First-principles data

HISS gives O-vacancy defect near the interface between HfO2 and Si(001) (1.0 Å into the amorphous HfO2 from interface 2, the lower (001) face of Si against HfO2, at a site bonded to 1 Hf + 1 Si) (remark: one site in one model; the same calculation in HSE06 missed its lab check) a transition level above valence band of Si (+1/0) of 0.25 eV.
DFT-PBEsol gives Pca2₁ HfO2 with 6.25% Ti on the cation sites (Hf30Ti2O64 SQS (one configuration), (111) film strained biaxially by +2%, collective polarization reversal, o-t-o path) (remark: not checked against measurements; the tetragonal structure is distorted) a switching barrier of 59.9 meV per formula unit, an energy of the reversed state relative to the start, with the dopants left in place of 5.7 meV per formula unit and a spontaneous polarization (half the charge switched along c) of 47.6 μC/cm².
PBEsol on r2SCAN geometries predicts that As on In's site at the I1 stacking fault on (0001) in InN (space group P63mc) (charge 0) (remark: not checked against measurements; the reference site may not be converged; the charge may not stay on the guest) has a segregation energy (on the site nearest the fault plane, negative if bound) of -0.059 eV and a segregation energy (on the lowest site near the fault, negative if bound) of -0.061 eV.
transition-state theory on r2SCAN+rVV10 gives the reaction O-H* + Ru(tmm)(CO)3 → O-Ru(CO)3(tmm·H)* (Ru(tmm)(CO)3 = tricarbonyl(trimethylenemethane)ruthenium) at a full inhibitor layer of acetylacetone (enol) (bound by Hacac + OH* → C5H7O2* + H2O; 2.8 per nm²), less one molecule per cell, on OH-covered Cu2O(100) (5.6 bridging OH per nm²), a model for native Cu oxide (in-plane cell area 1.43 nm², pressure of the gas 10 Pa) (remark: not checked against measurements; with estimated vibrations) a Arrhenius activation energy of the reaction from the adsorbed state (250 °C) of 1.09 eV, a log10 of the prefactor of the reaction from the adsorbed state in s⁻¹ (250 °C) of 12.9, a log10 of the rate constant of the reaction from the adsorbed state in s⁻¹ (250 °C) of 2.4, a log10 of the reverse rate constant in s⁻¹ (250 °C) of 6.0 and a log10 of the forward rate per site in s⁻¹, ignoring the reverse reaction (250 °C) of -5.9.
r2SCAN+rVV10 predicts that a bilayer of H-MoSTe (S-Mo-Te from the bottom) on WSe2 with its upper layer shifted 5/6 of the cell's long diagonal from AbA AcA stacking (sites lettered from the bottom, anions in capitals, strained to a common lattice, AbA BaB is at 1/3) (remark: not checked against measurements) has an energy relative to AbA BaB stacking of 49.56 meV per unit cell, an interlayer spacing between the facing atomic planes of 3.502 Å and an electrostatic potential step (vacuum above minus below) of 1427.0 mV.
r2SCAN on r2SCAN+rVV10 geometries predicts that a Pca2_1 HfO2 (001) slab in vacuum (6 cation layers) (polar axis [001], 2 H2O added to each side of the 26 Å² surface cell, positive and negative refer to the as-cut polarization) (remark: not checked against measurements; the film left that phase as it relaxed, and what it became depends on the search; sensitive to the arrangement of H) has a vacuum level at the polarization's positive face minus that at its negative face of 0.01 eV.
DFT-r2SCAN predicts that a Ga atom (bonded to 4 O; 3.77 Å from the defect) at interstitial H (charge -1; as H on metal; nearest metals Ga at 1.6 Å, Ga at 2.5 Å, Ga at 2.6 Å, Ga at 2.8 Å and Ga at 3.7 Å) in non-crystalline Ga2O3 (remark: such values missed their lab check; a learned potential made the glass; usually not the lowest form at this charge; includes a lasting rearrangement of the glass) has a quadrupole coupling C_Q of ⁷¹Ga of -12.8 MHz and a field-gradient asymmetry η of 0.54.
r2SCAN+rVV10 gives the ligand transfer F* + HCl → Cl* + HF, which hands Cl to a top Zr atom (originally bonded to 6 F) on (-111) crystal plane of beta-phase ZrF4, as a surface (1.80 nm² supercell) (remark: this method missed its lab check on barriers) an activation barrier (from the adsorbed state) of 0.53 eV, a transition-state energy (relative to the separated reactants) of 0.12 eV, a reverse barrier (from the adsorbed products) of 0.10 eV and an overall barrier (largest rise from any state to a later one, desorption included) of 0.68 eV.